First-principles data

Compound	System	Theory	Remark	Result
RuF₅ adsorbed on Ru(0001) with an F precoverage of 11.8 nm⁻²	slab cell with a surface area of 1.02 nm²	rev-vdW-DF2	an adsorbed state may be short-lived	shortest bond from adsorbate Ru to surface Ru 2.49 Å; shortest bond from adsorbate F to surface Ru 2.07 Å; longest Ru-F bond length within the adsorbate 2.01 Å
Ru(CH3)F4 adsorbed on Al/Ru-terminated RuAl(110)	-	rev-vdW-DF2	some starts fell apart, so it may be short-lived	shortest bond from adsorbate Ru to surface Ru 2.38 Å; shortest bond from adsorbate Ru to surface Al 3.08 Å; shortest bond from adsorbate F to surface Al 1.82 Å; Ru-C bond length within the adsorbate 2.07 Å; longest C-H bond length within the adsorbate 1.10 Å; longest Ru-F bond length within the adsorbate 2.15 Å